Calculated properties

PbSrPBr (R3m)
functional: rev-vdW-DF2
absorption edge at α = 10 μm⁻¹: 2.204 eV
reflectance R at λ = 589 nm: 31.97 %
n at 589 nm: 3.560
extinction coefficient at 589 nm: 0.373
n at 193 nm: 1.050
extinction coefficient at 193 nm: 1.528

Cu₂GaAsSe₄ (I4̄)
functional: r²SCAN
absorption edge at α = 10 μm⁻¹: 1.228 eV
reflectance R at λ = 589 nm: 41.27 %
n at 589 nm: 3.278
extinction coefficient at 589 nm: 2.006
n at 193 nm: 1.633
extinction coefficient at 193 nm: 2.000

CrS2 (Fmm2)
functional: HSE06+D3(BJ)
absorption edge at α = 10 μm⁻¹: 1.390 eV
reflectance R at λ = 589 nm: 43.60 %
n at 589 nm: 4.548
extinction coefficient at 589 nm: 1.213
n at 193 nm: 1.031
extinction coefficient at 193 nm: 2.716

CO₂ (R3̄m)
functional: LDA
absorption edge at α = 10 μm⁻¹: 7.921 eV
reflectance R at λ = 589 nm: 4.595 %
n at 589 nm: 1.546
extinction coefficient at 589 nm: 0.000
n at 193 nm: 1.846
extinction coefficient at 193 nm: 0.000
expt.: CO2 (solid, Pa-3): refractive index 1.41 (at 589 nm)

Sn₃PbO₈ (Pm), ε_biax = +2% in the (001) plane, all other strains zero
functional: r²SCAN
absorption edge at α = 10 μm⁻¹: 2.434 eV
reflectance R at λ = 589 nm: 18.47 %
n at 589 nm: 2.450
extinction coefficient at 589 nm: 0.342
n at 193 nm: 1.902
extinction coefficient at 193 nm: 0.663

NaGaTe₂ (P4̄m2), under biaxial strain of +1% in the (001) plane
functional: HSE06
absorption edge at α = 10 μm⁻¹: 2.984 eV
reflectance R at λ = 589 nm: 20.55 %
n at 589 nm: 2.641
extinction coefficient at 589 nm: 0.198
n at 193 nm: 2.100
extinction coefficient at 193 nm: 1.930

As₂SSe₂ (C2/m), at 2 gigapascals
functional: rev-vdW-DF2
remark: doubtful
absorption edge at α = 10 μm⁻¹: 1.065 eV
extinction coefficient at 589 nm: 3.243

SeO₂ (Pmc2₁), under biaxial strain of -0.75% in the (100) plane
functional: r²SCAN+D3(BJ)
absorption edge at α = 10 μm⁻¹: 4.454 eV
reflectance R at λ = 589 nm: 13.82 %
n at 589 nm: 2.184
extinction coefficient at 589 nm: 0.000
n at 193 nm: 2.284
extinction coefficient at 193 nm: 1.377
expt.: unstrained SeO2 (P42/mbc): refractive index 1.76 (at 589 nm)

columbite-type SnO₂, under biaxial strain of -3% in the (100) plane
functional: HSE06
absorption edge at α = 10 μm⁻¹: 5.085 eV
reflectance R at λ = 589 nm: 10.13 %
n at 589 nm: 1.933
extinction coefficient at 589 nm: 0.000
n at 193 nm: 2.169
extinction coefficient at 193 nm: 0.340
expt.: unstrained SnO2 (rutile, P42/mnm): refractive index 1.9968 (tetragonal)

cinnabar CdTe (P3₁21), +3.6% shear, axes [112̄0] and [0001]
functional: r²SCAN
absorption edge at α = 10 μm⁻¹: 2.370 eV
reflectance R at λ = 589 nm: 33.80 %
n at 589 nm: 3.759
extinction coefficient at 589 nm: 0.254
n at 193 nm: 1.197
extinction coefficient at 193 nm: 2.054
expt.: unstrained CdTe (zincblende, F-43m): refractive index 2.7 (298 K)

PbS (Cmcm), at 4 gigapascals
functional: RS-DDH
absorption edge at α = 10 μm⁻¹: 2.016 eV
reflectance R at λ = 589 nm: 43.98 %
n at 589 nm: 4.850
n at 193 nm: 1.273
extinction coefficient at 193 nm: 2.139
expt.: PbS (Fm-3m) at ambient pressure: refractive index 4.19 (at 6000 nm)

chalcopyrite MgSiAs₂ (I4̄2d), +1.5% shear, axes [100] and [001]
functional: QSGW
absorption edge at α = 10 μm⁻¹: 3.042 eV
reflectance R at λ = 589 nm: 27.59 %
n at 589 nm: 3.213
extinction coefficient at 589 nm: 0.000
n at 193 nm: 1.781
extinction coefficient at 193 nm: 2.485